DFT results

We ran vdW-DF-cx on AlCuNiTi (Imm2, no. 44) and found that its DOS within ~0.4 eV of E<sub>F</sub> is 0.515 states/eV per atom.
When a neutral Pt vacancy in PtAu (P4/nmm) (36-atom cell, Pt-rich) is calculated with PET-OMAD-S (machine-learned potential), the formation enthalpy is 0.89 eV.
We ran PET-MAD-S 1.6 (machine-learned potential) on BaF<sub>2</sub>Sr (R-3m, no. 166) and found that its bulk modulus is 36 GPa.
When the neutral O self-interstitial in LiMnO<sub>2</sub> (Fddd, no. 70) (32-atom cell) is calculated with r2SCAN, the greatest distance moved by any host atom is 0.663 Å.
We ran HSE06 on In substituting for Ga in Sc2Ir3Ga (P-3m1) (1 in 6) and found that its ΔE<sub>sub</sub> is 0.71 eV.
We ran r2SCAN on the (001) surface of ZrAg4 (Immm) (21.8 Å film) and found that its computed band-gap energy is 0.00 eV.
When the (110) surface of FeIr<sub>4</sub>Ru (Pmmm, no. 47) (4.4 Å film) is calculated with r2SCAN, the DOS within ~0.2 eV of E<sub>F</sub> is 1.198 states/eV per atom, the spin polarization P close to the Fermi level is -0.41 % and the maximum local spin moment is 3.185 μB.
When Ba4PoI4 (C2/m) is calculated with mBEEF, the DOS within ~0.4 eV of E<sub>F</sub> is 0.452 states/eV per atom.
We ran MS1 on the (010) face of BeHgZnTe₃ (Imm2) (thickness t = 8.5 Å) and found that its electron affinity (EA) is 3.63 eV.
We ran PBEsol on the (001) surface of CrN<sub>5</sub>Nb<sub>4</sub> (I4/m, no. 87) (6.5 Å film) and found that its DOS within ~0.2 eV of E<sub>F</sub> is 0.417 states/eV per atom, its spin polarization P close to the Fermi level is -9.07 % and its maximum local spin moment is 2.494 μB.
When the (11-20) surface of Br<sub>6</sub>CsMnY (P312, no. 149) (14.0 Å film) is calculated with LDA, the electron affinity (EA) is 4.07 eV.
We ran sX-LDA on the (100) surface of AlCsTe<sub>2</sub> (C2/c, no. 15) (11.1 Å film) and found that its computed band-gap energy is 2.02 eV.
We ran SevenNet-0 (machine-learned potential) on Al<sub>4</sub>CrMn<sub>4</sub>Mo<sub>4</sub>W<sub>3</sub> (P-43m, no. 215) (remark: not the ground state) and found that its bulk modulus is 184 GPa.
We ran r2SCAN on As<sub>2</sub>CsNaPt (Cmcm, no. 63) and found that its enthalpy of formation is -0.61 eV per atom.
We ran PBEsol on GaY<sub>4</sub>Zn<sub>3</sub> (R-3m, no. 166) and found that its DOS within ~0.4 eV of E<sub>F</sub> is 0.821 states/eV per atom.
When MoTa<sub>5</sub>W<sub>6</sub> (Immm, no. 71) is calculated with PBEsol, the DOS within ~0.4 eV of E<sub>F</sub> is 0.600 states/eV per atom, the isotropic shear modulus μ (Hill approximation) is 101.0 GPa, the VRH Young's modulus is 269.5 GPa, the VRH Poisson's ratio is 0.335, the longitudinal wave speed c<sub>L</sub> in a polycrystal is 4.771 km/s and the speed of sound (shear waves, polycrystal) is 2.379 km/s.